Simulation summary

MS2 predicts that AlYF6 (space group P4/mmm) (remark: doubtful: it includes the strain energy of another functional's geometry) has an enthalpy of mixing ΔH_mix from the Pm-3m end members YF3 and AlF3 of 64.26 meV/atom.